Simulation summary

| compound | case | functional | remark | result |
|---|---|---|---|---|
| elementary step N(CH₃)₃* → CH₃N(CH₂)CH₃* + H* on the Al/Cu-terminated θ-CuAl₂(101) surface | - | rev-vdW-DF2 | - | d_TS(C-H), breaking bond 1.67 Å; magnitude of the imaginary vibrational wavenumber at the saddle point, slab kept rigid 1119 cm^-1; net Bader charge on the adsorbate in the activated complex -0.50 e; zero-point energy correction to the forward activation energy -0.18 eV |
| Si on C's site near the interface of nitrided SiO2 on the polar faces of 4H-SiC | 5.8 Å into the 4H-SiC from interface 2, the C face, (000-1), of 4H-SiC against nitrided SiO2, at a site bonded to 4 Si | HISS | one site in one model; the same calculation in HSE06 missed its lab check | effective U for charge state +1 0.68 eV |